According to vdW-DF, Li6S2Se (101) (I4/mmm, #139) (film thickness 15.8 Å) (remark: doubtful: it includes the strain energy of another functional's geometry) has a specific surface energy of 0.57 J m⁻². According to PBEsol, MgSc2Au2 (100) (P4/mbm, #127) (film thickness 19.1 Å) has a specific surface energy of 1.54 J m⁻².